Simulation summary

CdSc2Se4 (space group Fd-3m) was studied in r2SCAN+rVV10, where its ΔH_f equals -1.6 eV per atom.
O7Sr3Zr2 (space group Cmcm, no. 63) was studied in r2SCAN, where its ΔH_f equals -3.5 eV per atom.
Within r2SCAN+rVV10, Hf2Hg (space group I4/mmm, no. 139) is found to have a ΔH_f of -0.2 eV per atom.
zinc-blende gallium bismuthide was studied in r2SCAN+rVV10, where its ΔH_f equals 0.0 eV per atom.
Cd2GeS4 (space group I-42m, no. 121) was studied in HSE06, where its ΔH_f equals -0.6 eV per atom.
Ba2CaSn2N2 (space group P21/m) was studied in r2SCAN, where its ΔH_f equals -0.7 eV per atom.
Within r2SCAN, Ac2HgO2 (space group I4/mmm, no. 139) is found to have a ΔH_f of -2.6 eV per atom.
Within r2SCAN, TiIrGe (space group Pnma) is found to have a ΔH_f of -0.8 eV per atom.
Within r2SCAN, zircon-type samarium vanadate is found to have a ΔH_f of -3.3 eV per atom.
lithium indium molybdate (space group C2/c, no. 15) was studied in r2SCAN, where its ΔH_f equals -2.1 eV per atom.
CdGe2O5 (space group P-1, no. 2) was studied in r2SCAN+rVV10, where its ΔH_f equals -1.8 eV per atom.
Within r2SCAN, VF2 (space group P42/mnm) is found to have a ΔH_f of -3.0 eV per atom.
K3HoSi2O7 (space group P63/mcm) was studied in PBE0, where its ΔH_f equals -2.8 eV per atom.
GeRh7 (space group Cmmm, no. 65) was studied in r2SCAN, where its ΔH_f equals -0.1 eV per atom.
Within r2SCAN, AgAsGa2Se2 (space group I-4m2, no. 119) is found to have a ΔH_f of -0.5 eV per atom.
Within r2SCAN, ordered Ta0.3Nb0.7 (space group C2/m, no. 12) is found to have a ΔH_f of 0.0 eV per atom.
Within r2SCAN+rVV10, As2O6S (space group P2_12_12, no. 18) is found to have a ΔH_f of -1.3 eV per atom. In experiments on As2O6S (phase not stated), the formation enthalpy is -1194.3 kJ/mol (298.15 K).
Ba2O6TeZn (space group Fm-3m, no. 225) was studied in HSEsol, where its ΔH_f equals -2.1 eV per atom.
AsNb5Si2 (space group I4/mcm, no. 140) was studied in r2SCAN, where its ΔH_f equals -0.7 eV per atom.
D0a MoNi3 was studied in r2SCAN, where its ΔH_f equals -0.1 eV per atom.
rubidium tetracyanoplatinate(II) (space group Imma, no. 74) was studied in HSE06, where its ΔH_f equals -0.2 eV per atom.
IrNiO4 (space group Cmmm, no. 65) was studied in r2SCAN+U, where its ΔH_f equals -1.0 eV per atom.
Within r2SCAN, C3HfNb2 (space group P-3m1, no. 164) is found to have a ΔH_f of -0.8 eV per atom.
Within r2SCAN, bismuth iron molybdate (space group C2/c, no. 15) is found to have a ΔH_f of -1.8 eV per atom.